First-principles data

## P63/mmc PtSb(10-10) on Ia-3 La2O3(110)
r²SCAN+rVV10 results
remark: this method failed a lab check: work of separation
work of separation: 1.11 J/m²

## Na2S5(110) [Pnma]/MoSe2(0001) [P63/mmc] stack
r²SCAN+rVV10 results
work of separation: 0.204 J/m²
shortest distance across: 3.03 Å
interface dipole: -0.281 eV

## P21/c NdS2(010) on P4/nmm NdSF(001), fit 2
r²SCAN+rVV10 results
work of separation: 0.584 J/m²
shortest distance across: 2.87 Å
interface dipole: -0.546 eV

## Os(0001)/baddeleyite-structured HfO2(−111) stack
r²SCAN+rVV10 results
remark: this method failed a lab check: a work of adhesion's change between two substrates
work of separation: 1.70 J/m²
work of adhesion (at most twice the metal's surface energy): 1.70 J/m²
contact angle: 122 degrees